In₄TeSeS₂ [No. 6] was studied in PET-OMat-S (machine-learned potential) (remark: doubtful: it includes the strain energy of another functional's geometry), where its formation energy from the elements equals -0.46 eV atom⁻¹.
The (001) surface of clinopyroxene MgGeO3 [C2/c] (10.2 Å film) was studied in DFT-PBEsol, where its VBM depth below vacuum equals 6.35 eV.
Within DFT-PBEsol, trigonal Al<sub>6</sub>As<sub>5</sub>Sb [#156] (remark: doubtful: it includes the strain energy of another functional's geometry) is found to have a formation energy from the elements of -0.36 eV atom⁻¹.
A cadmium-on-silver substitution in rhombohedral ReAg<sub>2</sub>Cl<sub>6</sub> [#148] (doped with 12.5% cadmium) was studied in rev-vdW-DF2, where its net μ<sub>spin</sub> per cell equals 11 Bohr magnetons and its maximum spin magnetic moment on a single atom equals 2.103 Bohr magnetons.
Within PET-OMAD-S+D3(BJ) (machine-learned potential), a two-dimensional (2D) nanosheet of monoclinic InSb<sub>3</sub>Te<sub>6</sub> [#6] (1L nanosheet) is found to have a formation energy from the elements of -0.01 eV atom⁻¹.
Within DFT-PBE, a neutral Si vacancy (next to 9 Si, 2 Ta and 3 Ti) in TiTaSi4 [F222] (36-atom cell) is found to have a DOS within ~0.4 eV of E<sub>F</sub> of 0.346 states/eV per atom.
A neutral Pt-on-Sn antisite in SnPtTe4 [P2/m] (24-atom cell, from the pure elements) was studied in DFT-PBE (remark: doubtful: it includes the strain energy of another functional's geometry), where its energy of formation equals -0.93 eV.
The (10-10) surface of hexagonal SiC [#194] (7.5 Å slab) was studied in DFT-PBE, where its DOS within ~0.2 eV of E<sub>F</sub> equals 0.441 states/eV per atom.
The (111) surface of L12 ScPd<sub>3</sub> [#221] (4.6 Å slab) was studied in WC, where its calculated band gap E<sub>g</sub> equals 0.00 eV.
A nitrogen-on-oxygen substitution (next to 1 Hf and 2 Zr) in orthorhombic HfZr<sub>2</sub>TiO<sub>8</sub> [#21] (doped with 12.5% nitrogen) was studied in DFT-PBE, where its net μ<sub>spin</sub> per cell equals 1 Bohr magnetons and its maximum spin magnetic moment on a single atom equals 0.258 Bohr magnetons.
An antimony-on-silicon substitution (next to 4 Sn) in orthorhombic Si<sub>2</sub>SnGe [#25] (substitution level 1/12) was studied in DFT-PBEsol (remark: doubtful), where its energy of substitution equals 0.41 eV.
WSSe [P3m1] was studied in r²SCAN+D3(BJ), where its volume per atom equals 19.2 A^3/atom.
The (10-10) surface of wurtzite ZnS (13.1 Å slab) was studied in PBE0@PBE, where its calculated band gap E<sub>g</sub> equals 4.23 eV. As measured, bulk ZnS (2H, P63mc) has a band gap of 3.91 eV (2 K, gap at Gamma).
An indium-on-zinc substitution (7-fold site) in monoclinic SrHfZn<sub>4</sub>Sb<sub>4</sub> [#10] (doped with 25% indium) was studied in r²SCAN+rVV10, where its DOS within ~0.4 eV of E<sub>F</sub> equals 0.342 states/eV per atom.
The (110) surface of B2 AlPd [Pm-3m] (8.6 Å film) was studied in PW91, where its calculated band gap E<sub>g</sub> equals 0.00 eV.
Within PW91, the (001) surface of Ni2Cu3 [C2/m] (15.9 Å film) is found to have a DOS within ~0.2 eV of E<sub>F</sub> of 0.879 states/eV per atom, a degree of spin polarisation around E<sub>F</sub> of -32.45 % and a maximum spin magnetic moment on a single atom of 0.324 Bohr magnetons.
Within vdW-DF-C09, the (11-20) surface of rhombohedral Ga<sub>3</sub>Al<sub>2</sub>Sb<sub>5</sub> [#160] (6.6 Å slab) is found to have a VBM depth below vacuum of 4.68 eV.
Within DFT-PBEsol, the (100) surface of monoclinic Mg<sub>3</sub>Zn<sub>2</sub>O<sub>5</sub> [#12] (12.9 Å slab) is found to have an E<sub>surf</sub> of 2.66 J m⁻².
Within DFT-PBEsol, spinel CoRh<sub>2</sub>O<sub>4</sub> is found to have a formation energy from the elements of -0.74 eV atom⁻¹.
Within DFT-HSE06, cubic Hf<sub>3</sub>GeO<sub>8</sub> [#215] is found to have a calculated largest energy gap near the Fermi level of 5.996 eV and a calculated occupied-unoccupied gap of 5.996 eV.
tetragonal YFeCoB<sub>2</sub> [#119] was studied in revPBE, where its DOS within ~0.4 eV of E<sub>F</sub> equals 0.509 states/eV per atom.
Cl substituting for S (next to 3 Ta) in TaMoS4 [P-6m2] (under -1% of biaxial strain in the (0001) plane, 25% Cl) was studied in rSCAN (remark: doubtful: the average over energy may be far from the value at the Fermi level itself, and can even change the other way), where its DOS within ~0.4 eV of E<sub>F</sub> equals 0.042 states/eV per atom.
Neutral silicon on the selenium site in tetragonal HgZnSiSe<sub>4</sub> [#82] (supercell of 35 atoms) was studied in DFT-PBE, where its average outward displacement of the defect's nearest neighbors equals -0.056 Å and its greatest distance moved by any host atom equals 0.934 Å.
hexagonal YC<sub>6</sub> [#194] was studied in DFT-PBEsol, where its unit-cell edge length a equals 4.326 Å and its unit cell dimension c equals 8.723 Å.
Within DFT (LDA), the (11-20) surface of Ga3Al2P3As2 [R3m] (7.8 Å film) is found to have a calculated direct gap E<sub>g</sub>,dir of 1.403 eV.
The (100) surface of orthorhombic TiSi [#65] (12.7 Å slab) was studied in DFT-PBEsol, where its calculated band gap E<sub>g</sub> equals 0.00 eV. Measurements on bulk TiSi (Pnma) find a band gap of 0 eV (metallic, no gap).
rhombohedral Ga<sub>3</sub>AlO<sub>6</sub> [#146] was studied in SevenNet-l3i5 (machine-learned potential), where its formation energy from the elements equals -2.11 eV atom⁻¹.
Within DFT-PBE, tetragonal TiRuO<sub>4</sub> [#113] is found to have a unit-cell edge length a of 4.665 Å and a unit cell dimension c of 5.879 Å.
Within rev-vdW-DF2, the (110) surface of Ag (5.7 Å slab) is found to have a DOS(E<sub>F</sub>) of 0.321 states/eV per atom.
Within DFT-PBE, cubic NaLiSr<sub>2</sub>H<sub>6</sub> [#225] is found to have a volume per atom of 12.4 A^3/atom.
Within DFT-PBE, the (010) surface of orthorhombic TaNbAsP [#44] (10.3 Å slab) is found to have an average nearest-neighbor distance of 2.534 Å, a geometric slab thickness excluding atomic radii of 8.901 Å and a shortest nearest-neighbor distance of 2.478 Å.
Within DFT-PBE, the (11-20) surface of rhombohedral TlBiSe<sub>2</sub> [#166] (4.3 Å slab) is found to have a VBM depth below vacuum of 4.91 eV.